DFT results

According to DFT (PBEsol), In$_{2}$AlGaTe$_{3}$Se (space group Cm, no. 8) has a formation energy of -0.34 eV/atom.

According to DFT (PBEsol), BaBS$_{3}$ (space group P1, no. 1) has a formation energy of -1.13 eV/atom.

At the DFT (PBEsol) level, RbSrMg$_{4}$ (space group F$\bar{4}$3m, no. 216) shows a formation energy of 0.07 eV/atom.

At the DFT (r2SCAN) level, LiNi$_{4}$Sb (space group F$\bar{4}$3m, no. 216) shows a formation energy of -0.05 eV/atom.

According to DFT (PBEsol), ZnGe$_{2}$O$_{5}$ (space group C2/c, no. 15) has a formation energy of -1.63 eV/atom.

At the vdW-DF-cx level, Te$_{4}$AsP$_{3}$Se$_{2}$ (space group Cm, no. 8) shows a formation energy of 0.03 eV/atom.

At the HSE06+D3(BJ) level, In2Si2Te3S3 (space group Cm) shows a formation energy of -0.52 eV/atom.

According to DFT (PBEsol), KGeAs (space group P6$_{3}$mc, no. 186) has a formation energy of -0.31 eV/atom.